Computed values

LAK on r2SCAN geometries predicts that a Ga atom (bonded to 4 O; 3.75 Å from the defect) at interstitial H (charge -1; as H on metal; nearest metals Zn at 1.6 Å, Ga at 1.9 Å, Zn at 2.7 Å, Zn at 3.0 Å and Zn at 3.6 Å) in am-InGaZnO4 (remark: such values missed their lab check; a learned potential made the glass; usually not the lowest form at this charge; the sign means little, as η is near 1) has a C_Q (e²qQ/h) of ⁷¹Ga of -17.2 MHz.